Calculated properties

| crystal | space group | case | method | remark | electron band mass [mₑ] | experiment |
|---|---|---|---|---|---|---|
| Cd2Sn3O8 | C2/m | - | LDA | - | 0.20 | - |
| Cs2Te3 | Cmc21 | -2% uniaxial strain along [100] | r2SCAN | - | 0.44 | - |
| ZnN2O6 | Pa-3 | -0.8% uniaxial strain along [110] | PBEsol | doubtful | 7.07 | - |
| MgAgAlSe3 | Cm | - | mBEEF | - | 0.21 | - |
| C18H18Cl2N2O2 | P-1 | -1% biaxial strain in the (010) plane | r²SCAN+rVV10 | - | 3.20 | - |
| BiScOS2 | P4/nmm | - | MS0 | - | 0.51 | - |
| TlLiZnS2 | I-4m2 | - | r2SCAN | - | 0.29 | - |
| willemite-II silicon nitride | I-43d | +1.5% biaxial strain in the (001) plane | r2SCAN | - | 0.57 | Si3N4 (amorphous): electron mass 0.5 m_e (film, approximate value) |
| Li2MnSiSe4 | I-42m | +1.5% biaxial strain in the (001) plane | PBEsol | - | 1.42 | - |
| C6H4N2O | P2_1/c | at 1 GPa | mTASK | doubtful | 7.42 | - |
| La5AgSe8 | I-4 | - | vdW-DF2 | - | 0.93 | - |
| NaInS2 | I-42d | - | PBEsol | - | 0.27 | - |